At the DFT-r2SCAN level, β-NaFeO2-type LiInS₂ (T/K = 300) shows a lattice thermal conductivity of 6.5 W/(m K), an isotopically pure lattice thermal conductivity of 6.5 W/(m K), a lattice thermal conductivity in 100 nm grains of 3.3 W/(m K), a lattice thermal diffusivity of 4.0 mm²/s, an isochoric heat capacity of 1.60 MJ/(m³ K) and a heat capacity weighted anharmonic linewidth percent of frequency of 1.2. In the lab, it shows a thermal conductivity of 0.076 W/(cm K).
According to r2SCAN+rVV10, Ag₂S in #18 (remark: without LO-TO splitting) has a highest zone-center phonon of 287 cm-1.
According to DFT-r2SCAN, double perovskite Sr₂DyRuO₆ has a mean on site force constant (Sr) of 98 N/m, a mean on site force constant (Dy) of 265 N/m, a mean on site force constant (Ru) of 559 N/m and a mean on site force constant (O) of 175 N/m.
At the r2SCAN+rVV10 level, Ag₂GaAlSe₄ in #82 (remark: without LO-TO splitting) shows a highest zone-center phonon of 354 cm-1.
At the DFT-r2SCAN level, Ba₂SiN₂ in #64 shows a mean phonon frequency of 255 cm-1, a Debye temperature of the mean phonon frequency of 490 K, a widest phonon gap of 259 cm-1, a zero point energy of 47.5 meV/atom and an isochoric specific heat at 298 K of 0.320 J/(g K).
According to r2SCAN + spin-orbit coupling, ScPtP in #62 (remark: The undoped crystal's own electrons and holes change the coefficient by 10 μV/K or more up to 10²⁰ per cm³ at 300 K, up to 10²¹ at 600 K and up to 10²¹ at 900 K, and the second set's often at heavier doping and lower temperature too. Those values, of which some even have their sign reversed, hang on the overlap, and on giving electrons and holes the same relaxation time. r2SCAN can close a real gap. HSE06 gives these bands no gap) has a undoped conductivity over relaxation time (c, 300 K) of 19 ×10¹⁸ per Ω m s, a undoped conductivity over relaxation time (c, 600 K) of 21 ×10¹⁸ per Ω m s and a undoped conductivity over relaxation time (c, 900 K) of 24 ×10¹⁸ per Ω m s.
At the r2SCAN + spin-orbit coupling level, electron carriers in BaTi₆O₁₃ in #2 (remark: The electrons are so heavy that they may hop rather than move in bands, which the calculation assumes) shows a Seebeck coefficient at 900 K (doping 1e+18 per cm³) of -822 μV/K, a Seebeck coefficient at 900 K (doping 1e+19 per cm³) of -624 μV/K, a Seebeck coefficient at 900 K (doping 1e+20 per cm³) of -426 μV/K and a Seebeck coefficient at 900 K (doping 1e+21 per cm³) of -227 μV/K.
According to r2SCAN+rVV10, Ba₂Ge₂Se₅ in #62 (T/K = 300) has a lattice thermal conductivity (a) of 1.0 W/(m K), a lattice thermal conductivity (b) of 0.93 W/(m K) and a lattice thermal conductivity (c) of 0.96 W/(m K).